Calculated properties

| crystal | space group | case | theory | remark | result | observed |
|---|---|---|---|---|---|---|
| Ca4SSe3 | P4/mmm | on the lattice of Sr4SSe3 | HSE06 | - | computed band-gap energy 3.42 eV | - |
| Mg2SiGeO6 | C2/m | - | PBEsol | - | incompressibility 194 GPa | - |
| lead cadmium iodide (Pb2CdI6) | P-31m | - | rev-vdW-DF2 | - | ΔHf -0.98 eV/atom | - |
| scandium vanadate | P2/c | - | PET-MAD-S 1.6+D3(BJ) (machine-learned potential) | - | lowest optical-branch frequency at the BZ center (negative for an imaginary mode) 96.67 1/cm | - |
| barium calcium cadmium antimonide (BaCaCdSb2) | Cmc21 | - | mBEEF | - | effective mass of electrons 0.30 m₀ | - |
| chalcopyrite zinc tin nitride | I-42d | - | AFQMC | - | crystal binding energy relative to isolated atoms 3.725 eV/atom | - |
| Rb3NbSeTe3 | R3m | +1.2% biaxial strain in the (0001) plane | PET-MAD-S 1.6 (machine-learned potential) | - | strain energy 0.730 meV per atom; mean in-plane stress (negative in compression) 0.231 GPa | - |
| BaCdAu2Ga | I-4m2 | - | r2SCAN+D3(BJ)-ATM+SOC | - | near-Fermi-level density of states (DOS, window half-width ≈ 0.2 eV) 0.471 states/eV per atom | - |
| intermetallic LiZrPdAl | F-43m | - | HSE06 | - | computed band-gap energy 1.09 eV | - |
| pyrite-type osmium dioxide | - | - | PBEsol | - | room-temperature resistivity 22.0 μΩ cm | OsO2 (P42/mnm): resistivity 60 μΩ cm (300 K) |
| lanthanum scandium copper oxide (LaScCu2O4) | P-3m1 | - | PBEsol | doubtful | hole eff. mass (directional harmonic avg.) 1.481 m₀ | - |
| Cl2La2SSe | Pmn21 | - | HSE06 | - | ΔHf -2.46 eV/atom | - |
| Pt8NiPd | P4/m | -1.6% biaxial strain in the (001) plane | EAM (force field) | without LO-TO splitting | ω_max(Γ) 192 1/cm | - |
| Ca2Os2Ge2C | C2/m | - | r2SCAN | - | near-Fermi-level density of states (DOS, window half-width ≈ 0.2 eV) 0.323 states/eV per atom | - |
| wolframite-type ScNbO4 | P2/c | - | HSE06+BSE | - | electron–hole binding energy of the lowest direct excitonic state 0.647 eV; EX (lowest bright state) 4.646 eV; BSE refractive index at 589 nm 2.348 | - |
| barium calcium beryllium antimonide (BaCaBeSb2) | Cmc21 | - | SevenNet-0 (machine-learned potential) | - | average volume per atom 30.4 Å^3/atom | - |